Simulation summary

rigid-ion Morse (force field) gives Zn2SnSiO6 in R3, No. 146 a Hill shear modulus of 95.87 GPa, an E_VRH of 250.8 GPa, an elastic stiffness coefficient c11 of 372.4 GPa, an elastic stiffness coefficient c12 of 146.9 GPa, an elastic stiffness coefficient c13 of 135.3 GPa and an elastic stiffness coefficient c33 of 378.8 GPa.

DFT (PBE) gives a two-dimensional structure of SnGeSb4Te8 (remark: doubtful: the k-points may have missed a band edge, or a crossing of bands) an ionisation energy of 5.08 eV.

PW91 predicts that ordered Ta0.25Nb0.75 in Pm-3n, No. 223 (remark: doubtful) has a density of states within about 0.2 eV of the Fermi energy of 1.343 states/eV per atom.

DFT (PBEsol) gives Ga5AlP6 in Cm, No. 8 (+1% biaxial strain in the (001) plane) a lattice parameter a of 6.731 angstrom, a b-axis length of 11.66 angstrom, a lattice constant c of 6.645 angstrom, a crystallographic density D_x of 3.798 g/cc, a mean nearest-neighbour distance of 2.358 angstrom and a shortest bond length from Ga to its first coordination sphere of 2.357 angstrom.

DFT (PBE) gives FeMoPSb in Pm an E_f of -0.15 eV atom⁻¹.

EAM (force field) gives Ti4MoAl3 in Cm, No. 8 (remark: doubtful) a Hill shear modulus of 25.84 GPa, an E_VRH of 70.37 GPa, a ν (Hill average) of 0.362, a longitudinal sound speed in the polycrystalline material of 5.234 km s⁻¹, a polycrystalline transverse sound velocity of 2.435 km s⁻¹ and an elastic Debye temperature θ_D of 314.1 K.

DFT (r2SCAN) gives a two-dimensional structure of TaSnSe4 (+4.8% biaxial strain in its plane) a density of states within about 0.2 eV of the Fermi energy of 0.342 states/eV per atom, a strain-induced change in total energy of 42.53 meV/atom and a mean in-plane 2D stress (positive = tensile) of 3.079 N/m.

DFT (PBEsol) predicts that Ge3Si3C2 in Pmm2 (+1.2% biaxial strain in the (001) plane) has a density of states within about 0.4 eV of the Fermi energy of 0.154 states/eV per atom and a half-trace of the in-plane stress tensor (compression negative) of 2.209 GPa.

HSE06@PBE gives BiPF10 in P-1 (+3% biaxial strain in the (010) plane) a calculated minimum direct band gap of 3.930 eV.

DFT (PBE) predicts that ordered Hf0.5Zr0.5O2 in I-4m2, No. 119 has a Hill shear modulus of 41.99 GPa, an E_VRH of 116.9 GPa, an elastic stiffness coefficient c11 of 330.4 GPa, an elastic stiffness coefficient c12 of 104.2 GPa and an elastic stiffness coefficient c13 of 138.5 GPa.

DFT (PBE) predicts that Co2HfGa2 in I4/mmm, No. 139 has a cell volume per atom of 14.8 A^3/atom.

DFT (PBEsol) gives rock-salt RbCl in Fm-3m a calculated minimum direct band gap of 4.894 eV. In the lab, it shows a band gap of 8.2 eV (rocksalt, 80 K, direct, Γ15(3/2)-Γ1 interband threshold, optical absorption).